Relaxed structures from a DFT study of interstitial C near the interface of amorphous Al2O3 on amorphous InGaZn4O7

They can include metastable forms and reference structures, such as a clean host or a free molecule. Learned potentials proposed many of the starting structures, and made any amorphous part.

A periodic cell (Al52CGa11In11O155Zn44, charge -1, net moment 1 μB), relaxed in r2SCAN:
274
Lattice="11 0 0 0 11 0 0 0 25.5228" pbc="T T T"
Zn 0.221 1.274 0.129
Zn 3.494 4.371 0.065
O 8.515 7.774 0.14
O 5.468 3.901 0.159
Zn 5.007 8.562 0.339
Al 10.631 4.594 0.417
Zn 2.159 7.031 0.448
Zn 10.456 7.896 0.513
O 6.987 9.77 0.545
Ga 6.398 0.462 0.551
In 7.521 5.817 0.694
O 3.15 8.902 0.754
O 2.961 5.616 1.421
O 5.958 7.223 1.399
O 3.934 1.839 1.629
Zn 8.716 2.33 1.796
O 6.885 1.401 1.999
O 10.52 1.557 2.06
O 7.731 3.982 2.123
O 0.878 7.615 2.086
In 7.734 8.473 2.127
O 10.812 4.513 2.196
In 5.67 3.236 2.298
Zn 4.439 6.517 2.408
O 8.603 6.582 2.493
Zn 1.353 5.689 2.64
Zn 2.392 8.911 2.668
Zn 10.808 10.866 2.912
O 9.565 9.35 2.973
O 1.744 10.681 3.031
Ga 3.08 0.972 3.06
Zn 0.402 2.814 3.278
O 4.842 4.896 3.361
Zn 10.558 7.732 3.592
O 3.819 7.934 3.626
O 6.983 9.641 3.643
In 8.956 4.864 3.671
O 4.481 0.023 3.781
Zn 6.394 0.671 3.845
O 2.238 2.46 3.825
O 5.628 2.513 4.362
Zn 5.28 9.015 4.444
O 1.943 5.507 4.495
Ga 8.691 10.029 4.64
O 10.196 3.377 4.761
In 3.402 3.899 4.775
Zn 5.766 5.793 4.844
O 10.333 0.135 4.87
O 0.982 8.417 4.874
O 9.959 6.377 5.01
Zn 2.646 7.319 5.112
O 7.589 5.067 5.308
O 7.722 0.47 5.358
Zn 1.069 10.348 5.354
O 6.388 7.448 5.547
Zn 4.381 0.632 5.651
In 0.361 4.854 5.822
Zn 9.497 1.625 5.912
Ga 8.16 6.905 5.93
O 8.942 8.694 5.889
O 4.729 4.683 6.124
O 2.544 0.324 6.177
In 6.53 3.282 6.187
O 5.065 9.818 6.217
In 10.805 8.01 6.643
O 1.931 3.632 6.676
O 3.346 7.748 6.851
Zn 6.685 10.841 6.911
O 5.465 1.51 7.043
Zn 1.593 1.709 7.021
O 8.26 2.485 7.168
Zn 5.428 8.178 7.233
O 0.89 9.575 7.437
Zn 2.997 9.662 7.352
O 0.63 6.233 7.471
O 10.788 1.526 7.605
O 8.756 6.875 7.753
Zn 4.743 5.142 8.002
O 6.308 4.057 8.246
Zn 2.414 6.839 8.242
O 6.794 9.639 8.42
Zn 9.764 2.913 8.53
Ga 2.042 3.877 8.541
O 5.648 6.791 8.547
Zn 4.293 1.231 8.559
Zn 0.114 10.879 8.629
Zn 7.051 2.351 8.782
Zn 7.356 5.647 8.845
O 2.643 2.171 8.948
Zn 10.296 5.75 8.943
O 3.921 10.347 8.943
In 8.391 8.525 9.125
O 3.184 5.157 9.172
O 0.464 4.039 9.441
O 8.851 4.497 9.366
O 9.578 10.153 9.694
O 5.738 1.416 9.938
O 2.423 7.746 9.89
O 8.626 2.059 10.081
Zn 5.739 10.251 10.061
O 10.48 7.162 10.271
O 1.208 10.993 10.268
O 7.568 7.114 10.438
Zn 5.569 7.315 10.397
In 2.889 9.643 10.675
Ga 8.61 0.383 10.809
In 2.179 1.728 10.992
Ga 8.472 3.699 11.097
Ga 1.123 7.28 11.065
Zn 3.51 5.14 11.199
O 4.802 8.871 11.262
O 7.217 10.381 11.342
Ga 5.468 2.48 11.388
O 6.651 3.912 11.359
Zn 0.446 4.42 11.382
Zn 10.833 9.997 11.392
O 3.781 3.226 11.649
Zn 9.022 6.961 11.72
O 3.505 0.34 11.829
O 9.644 4.957 11.857
O 4.971 6.16 11.946
O 1.738 5.789 12.074
O 1.22 8.826 12.064
O 9.804 0.412 12.205
O 0.751 2.676 12.185
Zn 6.503 5.321 12.75
O 9.411 8.633 12.687
O 8.478 2.651 12.895
Zn 4.736 7.854 12.964
Zn 7.759 9.582 13.002
O 5.667 1.608 13.13
Ga 10.199 1.982 13.125
Al 4.139 0.551 13.427
O 8.011 6.222 13.628
Zn 0.036 8.585 13.688
Zn 9.682 5.296 13.794
Zn 4.282 3.305 13.897
O 3.028 7.535 13.896
Al 2.02 6.079 14.002
Ga 7.115 2.434 14.099
Zn 1.578 2.689 14.146
O 6.331 8.307 14.107
O 2.711 4.44 14.248
O 3.211 1.683 14.305
O 6.169 4.074 14.306
O 0.253 6.672 14.264
O 4.227 9.992 14.333
O 0.196 1.268 14.449
O 10.543 3.748 14.396
O 7.213 10.611 14.604
O 1.247 9.633 14.847
Al 2.866 8.93 14.941
Al 7.564 7.306 14.962
Al 5.785 9.741 15.231
Al 0.371 0.001 15.561
O 7.785 1.878 15.758
O 9.009 7.825 15.856
Al 8.126 0.173 15.96
Al 5.881 4.748 16.022
O 4.358 5.694 16.007
O 1.865 6.015 16.048
O 9.717 10.425 15.961
O 4.582 3.247 16.129
Al 10.747 3.771 16.108
Al 2.995 4.4 16.129
Al 0.223 6.689 16.079
O 6.848 6.348 16.248
O 1.485 3.259 16.268
O 5.295 0.162 16.545
O 10.095 5.42 16.599
O 3.184 8.422 16.595
O 6.313 8.881 16.694
O 7.379 4.133 16.95
Al 9.727 8.955 16.948
O 0.91 0.514 17.079
Al 4.814 1.791 17.082
O 0.329 8.19 17.064
O 9.849 2.836 17.232
Al 3.455 6.478 17.368
Al 1.6 1.996 17.522
Al 7.931 2.523 17.509
Al 8.474 5.411 17.479
O 7.701 10.987 17.702
Al 6.364 7.449 17.788
Al 1.919 8.654 17.823
O 3.268 1.552 17.944
O 3.091 4.685 17.935
Al 6.03 10.241 17.949
O 6.138 2.333 18.195
O 4.97 6.547 18.439
O 7.716 6.593 18.587
O 2.377 7.174 18.614
O 9.448 9.397 18.643
O 1.087 2.928 18.936
O 2.221 10.019 18.857
O 9.122 4.563 19.044
O 8.753 1.871 19.08
Al 10.158 3.067 19.06
O 5.888 8.824 19.057
Al 8.888 0.098 19.203
O 5.05 0.169 19.323
Al 3.287 0.371 19.268
Al 2.493 4.17 19.468
Al 5.761 3.032 19.755
Al 9.954 8.476 20.042
O 6.434 4.649 20.065
O 1.106 5.27 20.067
Al 8.156 5.594 20.126
Al 5.158 5.871 20.055
O 0.681 8.392 20.127
O 10.629 0.221 20.221
O 3.987 2.994 20.174
Al 1.951 6.957 20.317
Al 1.131 10.129 20.402
O 9.307 6.958 20.453
Al 4.939 8.561 20.521
O 7.705 10.649 20.492
O 3.539 5.502 20.632
Al 6.059 0.205 20.822
O 2.347 0.442 20.784
O 10.468 3.034 20.895
O 3.22 8.281 20.955
O 6.318 1.999 21.078
O 5.795 7.112 21.165
Al 0.526 4.33 21.404
Al 10.651 1.421 21.6
O 9.504 9.148 21.631
O 5.157 9.903 21.607
Al 3.799 2.768 21.949
O 2.172 3.687 22.026
O 8.387 5.494 22.022
O 1.783 6.613 22.132
Al 8.991 7.26 22.177
Al 8.356 10.423 22.2
O 9.036 1.162 22.27
O 0.895 10.043 22.354
Al 7.433 1.875 22.471
Al 3.258 5.401 22.523
Al 2.249 0.322 22.587
O 3.902 1.161 22.658
Al 2.9 8.089 22.742
O 6.71 0.265 22.82
O 4.655 4.106 22.796
O 0.934 1.632 22.899
O 10.799 4.692 22.991
O 7.589 7.947 22.959
Al 5.934 7.228 23.058
O 4.163 6.872 23.15
O 10.398 7.436 23.251
Al 4.983 10.532 23.325
O 7.456 3.37 23.368
Al 8.932 4.539 23.37
Al 10.567 9.258 23.365
O 3.192 9.853 23.456
Al 0.797 6.349 23.692
Al 1.507 3.306 23.82
O 8.926 9.94 23.845
Al 5.962 4.244 24.009
O 2.227 5.092 24.055
O 5.715 8.881 24.072
O 6.492 5.894 24.174
O 1.891 7.86 24.225
Al 7.659 8.895 24.538
O 3.002 2.755 24.631
O 7.987 1.147 24.92
O 4.936 0.441 24.988
Al 2.034 9.591 25.006
O 9.03 4.713 25.129
O 0.217 9.494 25.076
O 0.42 3.205 25.224
O 2.015 0.371 25.366
C 9.029 1.5 25.399
O 0.287 6.149 25.438
Al 3.477 1.361 25.519

A periodic cell (Al52CGa11In11O155Zn44), relaxed in r2SCAN:
274
Lattice="11 0 0 0 11 0 0 0 25.5228" pbc="T T T"
Zn 3.473 4.352 0.082
O 5.45 3.899 0.185
O 8.517 7.769 0.168
Ga 6.495 0.527 0.437
Zn 2.174 7.029 0.446
Zn 5.041 8.656 0.366
Al 10.65 4.575 0.453
Zn 10.468 7.863 0.492
O 6.971 9.779 0.549
In 7.542 5.847 0.706
O 3.15 8.942 0.749
O 2.964 5.621 1.435
O 5.978 7.245 1.427
O 3.776 1.834 1.549
Zn 8.642 2.433 1.644
O 6.77 1.448 1.97
O 0.879 7.622 2.105
In 7.74 8.52 2.12
O 7.68 4.099 2.158
In 5.643 3.259 2.273
O 10.803 4.565 2.25
Zn 4.437 6.552 2.388
O 10.205 1.706 2.474
Zn 1.357 5.722 2.641
O 8.694 6.672 2.571
Zn 2.343 8.956 2.631
Zn 10.711 10.976 2.892
Ga 3.016 1 3.012
O 9.538 9.411 2.996
O 1.661 10.721 3.03
Zn 0.377 2.854 3.357
O 4.826 4.926 3.351
Zn 10.489 7.746 3.552
O 3.785 7.967 3.601
O 6.941 9.651 3.643
In 8.977 4.892 3.685
O 4.408 0.06 3.768
Zn 6.337 0.675 3.778
O 2.225 2.488 3.858
O 5.546 2.548 4.351
Zn 5.253 9.021 4.425
O 1.96 5.522 4.498
Ga 8.658 10.066 4.644
In 3.424 3.905 4.751
Zn 5.765 5.791 4.83
O 10.215 3.485 4.883
O 0.947 8.42 4.861
O 10.299 0.116 4.969
O 9.959 6.404 5.069
Zn 2.628 7.361 5.089
O 7.657 0.509 5.316
O 7.581 5.072 5.307
Zn 1.059 10.355 5.282
Zn 4.329 0.62 5.635
O 6.361 7.441 5.551
In 0.396 4.923 5.838
Zn 9.485 1.626 5.931
Ga 8.135 6.919 5.941
O 8.891 8.708 5.876
O 4.711 4.694 6.119
O 2.493 0.317 6.183
In 6.503 3.272 6.176
O 5.037 9.819 6.192
In 10.758 8.033 6.617
O 1.9 3.652 6.688
O 3.316 7.753 6.84
Zn 6.648 10.859 6.877
O 5.408 1.52 7.015
Zn 1.569 1.718 7.024
O 8.229 2.474 7.163
Zn 5.4 8.2 7.231
Zn 2.932 9.658 7.365
O 0.606 6.261 7.475
O 0.86 9.54 7.47
O 10.774 1.546 7.633
O 8.753 6.917 7.762
Zn 4.739 5.162 7.997
O 6.303 4.074 8.223
Zn 2.395 6.852 8.242
O 6.767 9.662 8.393
O 5.645 6.81 8.536
Zn 4.277 1.222 8.56
Zn 9.746 2.91 8.55
Ga 2.039 3.876 8.553
Zn 0.11 10.88 8.633
Zn 7.036 2.379 8.794
O 2.616 2.159 8.921
Zn 7.351 5.658 8.851
O 3.896 10.339 8.929
Zn 10.283 5.769 8.97
O 3.178 5.167 9.149
In 8.342 8.555 9.151
O 0.455 4.067 9.431
O 8.842 4.498 9.356
O 9.565 10.159 9.672
O 5.729 1.421 9.927
O 2.42 7.736 9.893
O 8.604 2.065 10.081
Zn 5.718 10.26 10.059
O 10.48 7.17 10.286
O 1.199 10.99 10.27
O 7.563 7.107 10.43
Zn 5.554 7.308 10.398
In 2.877 9.635 10.681
Ga 8.604 0.386 10.803
In 2.179 1.72 10.991
Ga 8.46 3.7 11.112
Ga 1.124 7.278 11.079
Zn 3.504 5.137 11.214
O 6.638 3.919 11.348
O 4.798 8.87 11.252
O 7.231 10.337 11.304
Ga 5.446 2.489 11.385
Zn 0.441 4.422 11.39
Zn 10.817 9.987 11.403
O 3.75 3.216 11.564
Zn 9.013 6.963 11.734
O 3.528 0.336 11.801
O 9.637 4.957 11.853
O 4.971 6.161 11.943
O 1.74 5.782 12.071
O 1.226 8.83 12.06
O 9.798 0.422 12.189
O 0.742 2.674 12.162
O 9.423 8.652 12.664
Zn 6.496 5.318 12.766
O 8.477 2.655 12.89
Zn 4.744 7.861 12.971
Zn 7.756 9.582 13.003
O 5.665 1.619 13.118
Ga 10.2 1.985 13.124
Al 4.144 0.541 13.41
O 8.02 6.233 13.616
Zn 0.035 8.579 13.694
Zn 9.691 5.3 13.803
O 3.038 7.533 13.899
Zn 4.31 3.273 13.993
Al 2.036 6.073 14.026
Ga 7.124 2.425 14.108
Zn 1.579 2.696 14.142
O 6.349 8.317 14.094
O 2.732 4.429 14.244
O 3.2 1.671 14.268
O 6.183 4.07 14.317
O 0.263 6.67 14.262
O 4.237 9.99 14.323
O 0.203 1.264 14.434
O 10.558 3.747 14.39
O 7.217 10.626 14.594
O 1.253 9.63 14.825
Al 2.872 8.932 14.947
Al 7.575 7.313 14.966
Al 5.792 9.752 15.237
Al 0.382 10.995 15.549
O 7.797 1.875 15.762
O 9.035 7.825 15.844
Al 8.134 0.169 15.964
Al 5.899 4.752 16.039
O 4.364 5.679 16.017
O 1.873 6.005 16.037
O 9.727 10.425 15.956
O 4.59 3.224 16.139
Al 10.767 3.768 16.108
Al 2.998 4.393 16.146
Al 0.235 6.697 16.086
O 6.849 6.351 16.238
O 1.502 3.242 16.268
O 5.308 0.161 16.551
O 10.115 5.418 16.595
O 3.193 8.441 16.602
O 6.335 8.879 16.683
O 7.396 4.132 16.95
Al 9.747 8.956 16.949
O 0.952 0.485 17.061
Al 4.83 1.781 17.124
O 0.354 8.201 17.065
O 9.863 2.833 17.225
Al 3.47 6.473 17.385
Al 1.623 1.97 17.527
Al 7.947 2.52 17.519
Al 8.504 5.393 17.493
O 7.716 10.976 17.704
Al 6.384 7.444 17.788
Al 1.943 8.688 17.849
O 3.099 4.677 17.944
O 3.284 1.544 17.982
Al 6.042 10.237 17.957
O 6.162 2.332 18.218
O 4.988 6.538 18.443
O 7.734 6.578 18.582
O 2.378 7.177 18.607
O 9.473 9.384 18.647
O 1.102 2.905 18.936
O 2.25 10.039 18.919
O 9.142 4.548 19.043
O 5.913 8.812 19.046
O 8.784 1.853 19.075
Al 10.181 3.056 19.055
Al 8.908 0.08 19.206
O 5.076 0.172 19.343
Al 3.304 0.404 19.358
Al 2.519 4.146 19.483
Al 5.793 2.997 19.803
Al 9.982 8.463 20.047
O 6.462 4.624 20.074
O 1.127 5.252 20.065
Al 8.175 5.576 20.132
Al 5.187 5.846 20.055
O 10.647 0.202 20.238
O 4.01 2.932 20.208
O 0.71 8.393 20.163
Al 1.964 6.945 20.311
O 9.332 6.94 20.45
Al 4.976 8.53 20.511
Al 1.161 10.133 20.468
O 7.738 10.621 20.496
O 3.572 5.447 20.623
Al 6.099 0.183 20.838
O 2.349 0.452 20.887
O 10.477 3.034 20.888
O 3.265 8.22 20.935
O 6.36 1.973 21.127
O 5.84 7.084 21.161
Al 0.541 4.319 21.405
Al 10.639 1.421 21.581
O 9.531 9.117 21.644
O 5.194 9.869 21.592
Al 3.808 2.721 21.991
O 2.185 3.666 22.036
O 8.427 5.466 22.03
O 1.813 6.578 22.123
Al 9.021 7.234 22.176
Al 8.384 10.396 22.206
O 9.048 1.137 22.278
O 0.897 10.046 22.425
Al 3.291 5.36 22.509
Al 7.451 1.831 22.559
O 3.924 1.124 22.717
Al 2.962 8.027 22.72
O 6.728 0.206 22.827
Al 2.243 0.308 22.758
O 4.682 4.075 22.805
O 0.846 1.665 22.951
O 10.838 4.657 23.016
O 7.624 7.905 22.975
O 4.21 6.811 23.137
Al 5.971 7.194 23.064
O 10.421 7.398 23.263
Al 5.002 10.477 23.312
O 7.472 3.359 23.411
Al 8.945 4.527 23.4
Al 10.576 9.218 23.381
O 3.271 9.73 23.402
Al 0.829 6.329 23.696
Al 1.509 3.381 23.835
O 8.951 9.901 23.855
Al 5.971 4.226 24.032
O 2.258 5.105 24.061
O 5.752 8.835 24.081
O 6.521 5.87 24.212
O 1.937 7.808 24.212
Al 7.663 8.882 24.54
O 3.022 2.78 24.578
O 2.055 0.345 24.898
O 8.005 1.093 24.87
Zn 10.972 1.251 24.887
Al 2.064 9.531 24.918
O 4.945 0.389 24.991
O 0.254 9.426 25.088
O 9.054 4.742 25.158
O 0.47 3.215 25.266
Al 3.464 1.333 25.4
C 9.033 1.543 25.448
O 0.321 6.13 25.46

A periodic cell (Al52CGa11In11O155Zn44, charge +1, net moment 1 μB), relaxed in r2SCAN:
274
Lattice="11 0 0 0 11 0 0 0 25.5228" pbc="T T T"
Al 3.638 1.369 0.06
O 8.549 7.756 0.15
Zn 3.081 4.431 0.171
Zn 0.538 1.331 0.252
Al 10.678 4.578 0.36
Zn 10.497 7.914 0.42
Zn 5.06 8.663 0.385
Ga 6.607 0.519 0.508
Zn 2.18 7.103 0.489
O 5.505 4.034 0.603
In 7.58 5.828 0.607
O 7.013 9.75 0.594
O 3.183 8.9 0.811
O 5.978 7.18 1.377
Zn 8.594 2.27 1.506
O 2.938 5.676 1.513
O 3.957 1.886 1.73
O 10.405 1.547 1.857
O 7.704 3.903 2.149
O 10.833 4.472 2.146
O 0.848 7.635 2.106
In 7.732 8.423 2.115
O 6.838 1.312 2.171
Zn 4.508 6.48 2.428
O 8.611 6.528 2.478
In 5.692 3.089 2.642
Zn 1.28 5.731 2.652
Zn 2.39 8.935 2.686
Zn 10.721 10.884 2.84
O 9.519 9.349 2.974
O 1.662 10.698 3.026
Ga 3.034 0.963 3.079
Zn 0.315 2.786 3.196
O 4.825 4.861 3.446
Zn 10.512 7.732 3.596
O 3.785 7.876 3.638
In 8.896 4.825 3.66
O 6.939 9.468 3.698
Zn 6.314 0.402 3.816
O 2.147 2.459 3.804
O 4.389 10.942 3.792
O 1.891 5.486 4.492
Zn 5.223 8.907 4.518
O 5.309 2.426 4.604
Ga 8.657 9.996 4.632
O 10.175 3.38 4.724
O 10.278 0.163 4.814
In 3.325 3.861 4.82
O 0.924 8.395 4.883
Zn 5.684 5.772 4.954
O 9.904 6.319 5.006
Zn 2.589 7.301 5.113
O 7.641 0.412 5.333
O 7.524 5.007 5.311
Zn 1.016 10.349 5.324
O 6.354 7.399 5.641
Zn 4.38 0.655 5.667
In 0.315 4.846 5.79
O 8.939 8.647 5.84
Zn 9.44 1.586 5.92
Ga 8.131 6.873 5.961
O 2.516 0.326 6.14
O 4.618 4.671 6.197
O 5.019 9.803 6.231
In 6.443 3.263 6.273
O 1.832 3.611 6.656
In 10.763 7.993 6.673
O 3.295 7.739 6.839
Zn 6.653 10.801 6.935
Zn 1.557 1.661 7.047
O 5.475 1.455 7.143
O 8.216 2.466 7.146
Zn 5.412 8.199 7.319
Zn 2.963 9.658 7.333
O 0.58 6.194 7.435
O 0.835 9.595 7.387
O 10.734 1.513 7.58
O 8.767 6.904 7.763
Zn 4.694 5.12 8.078
Zn 2.383 6.821 8.23
O 6.259 4.032 8.286
O 6.762 9.568 8.415
Zn 9.717 2.881 8.543
Ga 1.986 3.858 8.53
Zn 4.252 1.194 8.62
O 5.606 6.763 8.579
Zn 0.09 10.873 8.633
Zn 6.998 2.312 8.808
O 2.582 2.141 8.886
Zn 7.307 5.633 8.907
O 3.88 10.308 8.937
Zn 10.241 5.739 8.96
O 3.099 5.151 9.164
In 8.365 8.517 9.231
O 8.803 4.474 9.344
O 0.398 4.023 9.4
O 9.557 10.163 9.662
O 2.33 7.767 9.84
O 5.707 1.373 9.98
O 8.574 2.044 10.065
Zn 5.7 10.225 10.08
O 10.412 7.183 10.242
O 1.183 10.995 10.252
Zn 5.527 7.287 10.432
O 7.53 7.063 10.457
In 2.852 9.622 10.691
Ga 8.584 0.373 10.806
In 2.156 1.716 10.988
Ga 1.06 7.289 11.046
Ga 8.428 3.683 11.105
O 6.607 3.921 11.342
Zn 3.455 5.122 11.253
O 4.765 8.853 11.264
O 7.245 10.269 11.276
Ga 5.419 2.491 11.399
Zn 0.41 4.411 11.365
Zn 10.809 10.019 11.413
O 3.713 3.199 11.518
O 3.483 0.326 11.821
O 9.61 4.948 11.832
Zn 8.984 6.949 11.766
O 1.686 5.793 12.03
O 4.932 6.143 11.962
O 1.195 8.831 12.041
O 9.775 0.435 12.189
O 0.725 2.68 12.152
O 9.406 8.657 12.645
Zn 6.473 5.315 12.768
O 8.449 2.647 12.865
Zn 4.732 7.847 12.995
Zn 7.747 9.581 13.013
O 5.644 1.624 13.123
Ga 10.183 2.001 13.13
Al 4.125 0.541 13.418
O 8.005 6.235 13.606
Zn 0.013 8.599 13.685
Zn 9.665 5.277 13.786
O 2.994 7.542 13.856
Zn 4.309 3.281 14.039
Al 1.982 6.087 13.998
Ga 7.112 2.433 14.102
Zn 1.578 2.69 14.134
O 6.343 8.318 14.103
O 2.717 4.444 14.194
O 0.195 6.676 14.198
O 3.206 1.676 14.299
O 6.185 4.08 14.322
O 4.228 9.985 14.322
O 0.218 1.242 14.395
O 10.506 3.714 14.379
O 7.21 10.636 14.585
O 1.236 9.625 14.836
Al 2.857 8.925 14.924
Al 7.582 7.314 14.964
Al 5.789 9.759 15.238
Al 0.362 0.001 15.544
O 7.792 1.892 15.749
O 9.063 7.819 15.833
O 1.8 6.027 15.946
O 9.708 10.422 15.944
Al 8.124 0.185 15.958
Al 5.887 4.781 16.042
O 4.35 5.724 15.969
Al 0.154 6.723 16.027
O 4.583 3.27 16.14
Al 10.741 3.772 16.097
Al 2.949 4.469 16.1
O 1.483 3.269 16.23
O 6.855 6.366 16.24
O 5.326 0.163 16.531
O 10.085 5.415 16.568
O 3.193 8.42 16.573
O 6.368 8.901 16.69
O 7.373 4.146 16.983
Al 9.73 8.971 16.963
O 0.885 0.536 17.057
Al 4.824 1.791 17.067
O 0.327 8.195 17.062
O 9.839 2.853 17.23
Al 3.516 6.526 17.371
Al 1.604 2.004 17.494
Al 7.945 2.524 17.514
Al 8.515 5.384 17.508
O 7.73 0.022 17.711
Al 6.428 7.468 17.792
Al 1.919 8.661 17.802
O 3.27 1.529 17.897
O 3.051 4.767 17.874
Al 6.071 10.249 17.955
O 6.148 2.321 18.189
O 5.029 6.559 18.41
O 7.781 6.609 18.578
O 2.426 7.216 18.61
O 9.461 9.422 18.667
O 2.201 10.039 18.826
O 1.083 2.954 18.893
O 8.768 1.903 19.095
Al 10.18 3.071 19.079
O 9.165 4.578 19.075
O 5.987 8.829 19.075
Al 8.926 0.139 19.226
Al 3.308 0.35 19.216
O 5.063 0.119 19.302
Al 2.485 4.202 19.401
Al 5.712 3.105 19.688
O 3.904 3.125 20.004
O 6.446 4.692 20.067
O 1.14 5.294 20.058
Al 8.193 5.626 20.136
Al 5.189 5.947 20.057
Al 9.999 8.493 20.056
O 10.671 0.24 20.243
O 0.725 8.408 20.153
Al 2.034 6.974 20.316
Al 1.18 10.141 20.403
O 9.351 6.977 20.48
O 3.553 5.626 20.594
Al 5.038 8.663 20.565
O 7.739 10.818 20.557
O 2.442 0.44 20.778
Al 6.078 0.358 20.815
O 10.534 3.011 20.931
O 3.307 8.369 20.979
O 5.825 2.067 21.12
O 5.849 7.168 21.187
Al 0.607 4.321 21.383
Al 10.747 1.403 21.65
O 9.505 9.171 21.646
O 5.302 10.009 21.664
Al 4.114 2.641 21.752
O 2.243 3.704 22.006
O 8.366 5.549 22.045
O 1.838 6.66 22.133
Al 9.023 7.304 22.197
Al 8.386 10.465 22.219
O 0.939 10.083 22.356
O 9.273 1.063 22.535
Al 3.296 5.37 22.455
Al 2.343 0.317 22.576
O 4.725 4.138 22.573
O 3.922 1.189 22.786
Al 2.968 8.086 22.75
O 1.063 1.627 22.936
O 10.857 4.781 22.939
O 6.843 0.324 23.041
O 7.621 7.929 23.022
Al 5.956 7.236 23.083
O 7.752 3.321 23.168
O 4.203 6.841 23.152
Al 9.084 4.552 23.281
O 10.438 7.486 23.289
Al 6.237 4.23 23.422
Al 10.607 9.316 23.371
Al 5.066 10.582 23.386
O 3.249 9.857 23.484
Al 7.958 1.618 23.566
Al 1.661 3.237 23.733
Al 0.848 6.372 23.664
O 8.955 9.942 23.902
O 2.254 5.078 24.024
O 6.502 5.797 24.145
O 5.746 8.865 24.104
O 1.952 7.867 24.251
Al 7.679 8.906 24.559
O 3.114 2.813 24.766
Al 2.119 9.607 25.009
O 5.002 0.335 25.117
O 9.081 4.69 25.09
O 0.296 9.552 25.087
O 0.488 3.183 25.151
C 5.67 3.295 25.166
O 7.976 1.544 25.309
O 0.348 6.141 25.435
O 2.17 0.377 25.471
